Calculated properties

r2SCAN run on In3AsN2 (Cmc21, No. 36) finished: volume = 19.0 Å³ per atom
N12 run on Pd2Zr (I4/mmm, No. 139), same cell size and shape as TiPd2 finished: electronic density of states near the Fermi level (within about 0.2 eV) = 0.581 states/eV per atom
LAK run on Ni2RuW (I-4m2, No. 119) finished: volume = 13.1 Å³ per atom
PBEsol run on AlAuS2 (P63/mmc, No. 194) finished: min. optical phonon freq. at Γ (imag. as negative) = 31.88 cm-1, one-third of the trace of the high-frequency dielectric tensor = 8.069, polarization-averaged long-wavelength refractive index = 2.841, birefringence (n_e − n_o) = 0.361
TPSS run on CuPt2Mo (P4/mmm, No. 123) finished: electronic density of states near the Fermi level (within about 0.2 eV) = 0.529 states/eV per atom, mean magnitude of the group velocity on the Fermi surface = 5.397 10⁵ m/s
PBEsol+SOC run on Zn2Pt3Sr (P6/mmm, No. 191) (remark: doubtful: it includes the strain energy of another functional's geometry) finished: heat of formation = -0.68 eV atom⁻¹
PBEsol run on Zn2Ru4TiGe (P4/mmm, No. 123) finished: volume = 13.4 Å³ per atom
PBEsol run on InSb2AlP3As (Amm2, No. 38) finished: heat of formation = 0.10 eV atom⁻¹